{"compound": "ScZrRhZn", "space_group": "P4mm", "method": "r2SCAN meta-GGA", "worst-axis resistivity scaling figure of merit ρ0 × λ [×10⁻¹⁶ Ω m²]": 20.4}
{"compound": "Rb₂MnAlSe₄", "space_group": "Fddd", "method": "r2SCAN+rVV10", "worst-axis resistivity scaling figure of merit ρ0 × λ [×10⁻¹⁶ Ω m²]": 177, "charge-current spin polarization Pj [%]": 100}